Simulation summary

Calculations on zinc-blende ZnS (+0.8% biaxial strain in the (001) plane) with Stillinger-Weber (force field) yield an energy relative to the unstrained cell of 0.648 meV/atom and a mean in-plane stress, positive in tension of 0.651 GPa.
With WC, we obtain for cubic aluminum phosphide (-1.6% biaxial strain in the (110) plane) an energy relative to the unstrained cell of 5.832 meV/atom and a mean in-plane stress, positive in tension of -2.825 GPa.
Calculations on GeSiC2 (No. 187) (+1.5% shear strain between [11-20] and [0001]) with PBE+D3 yield an energy relative to the unstrained cell of 0.056 meV/atom and a shear stress of 0.077 GPa.
Calculations on Mg2GeO4 (Fd-3m) (+0.75% biaxial strain in the (001) plane) with PBEsol yield an energy relative to the unstrained cell of 0.895 meV/atom and a mean in-plane stress, positive in tension of 2.171 GPa.
With MACE-MPA-0 (machine-learned potential), we obtain for zinc-blende cadmium sulphide (No. 216) (+2% biaxial strain in the (111) plane, other dimensions held) an energy relative to the unstrained cell of 7.440 meV/atom and a mean in-plane stress, positive in tension of 2.171 GPa.
Calculations on AlBN2 (No. 6) (+3.6% shear strain between [010] and [100]) with LDA yield an energy relative to the unstrained cell of 1.230 meV/atom and a shear stress of 1.191 GPa.
With AM05, we obtain for KLiSe (No. 129) (+1.5% biaxial strain in the (110) plane, other dimensions held) an energy relative to the unstrained cell of 1.659 meV/atom and a mean in-plane stress, positive in tension of 0.803 GPa.
Calculations on rhombohedral Sb (R-3m) (-1% biaxial strain in the (10-10) plane) with PBE yield an energy relative to the unstrained cell of 1.268 meV/atom and a mean in-plane stress, positive in tension of -0.626 GPa.
With PET-MAD-S 1.6 (machine-learned potential), we obtain for phi-AgIn2 (+1% biaxial strain in the (001) plane) an energy relative to the unstrained cell of 1.005 meV/atom and a mean in-plane stress, positive in tension of 0.723 GPa.
Calculations on α-alane (AlH3) (+2% biaxial strain in the (10-10) plane, other dimensions held) with PBEsol yield an energy relative to the unstrained cell of 1.310 meV/atom and a mean in-plane stress, positive in tension of 2.413 GPa.
Calculations on AlAs (aluminum arsenide) (+0.75% biaxial strain in the (110) plane) with r²SCAN+D3(BJ) yield an energy relative to the unstrained cell of 1.275 meV/atom and a mean in-plane stress, positive in tension of 1.236 GPa.
Calculations on GaBP2 (No. 160) (+4.5% uniaxial strain along [11-20]) with PBE yield an energy relative to the unstrained cell of 16.68 meV/atom and a uniaxial stress, positive in tension of 7.002 GPa.